Simulation summary

When the tetragonal SiS2(110) surface (#122) (film thickness 5.7 Å) is calculated with PBEsol (remark: doubtful: it includes the strain energy of another functional's geometry), the E_surf is 0.8 J/m2.
When the hexagonal Co2PBr(11-20) surface (#187) (film thickness 4.8 Å) is calculated with PBEsol, the E_surf is 0.7 J/m2.
As measured, SiO2 (amorphous) has a mean surface energy of 0.259 J/m² (296 K, surface enthalpy, dried precipitated silica gel, heat of solution calorimetry). We ran PBE on the α-cristobalite SiO2(001) surface (#92) (film thickness 6.9 Å) (remark: doubtful: it includes the strain energy of another functional's geometry) and found that its E_surf is 2.0 J/m2.
When the ε-TaN(10-10) surface (#189) (film thickness 16.6 Å) is calculated with PBE, the E_surf is 2.6 J/m2.